DFT results

Crystal; Symmetry; System; Method; Result
PtBr2I2; C2/m; Ga(Pt), 1 of 5 replaced; r2SCAN+D3(BJ); "lattice constant a 8.336 Å; lattice constant b 9.149 Å; lattice constant c 3.968 Å; mean distance from the doped site to its 6 nearest neighbours 2.696 Å; change in volume per atom 0.656 %"
WPt6Cu; P4/mmm; Pd(Pt) (next to 4 Cu and 8 Pt), 1 of 24 replaced; DFT (r2SCAN); "lattice constant a 3.933 Å; lattice constant c 7.669 Å; mean distance from the doped site to its 12 nearest neighbours 2.766 Å; change in volume per atom -0.050 %"
Sn3Si13; Cm; As substituting for Si (site 5 of 13), 1 in 26; DFT (r2SCAN); "lattice constant a 26.02 Å; lattice constant b 4.026 Å; lattice constant c 6.918 Å; mean distance from the doped site to its 4 nearest neighbours 2.471 Å; change in volume per atom 0.248 %"
CdHg2Zn2S5; R3m; Al substituting for Cd, 1 in 4; DFT (r2SCAN); "lattice constant a 3.973 Å; lattice constant c 50.40 Å; mean distance from the doped site to its 4 nearest neighbours 2.279 Å; change in volume per atom -0.990 %"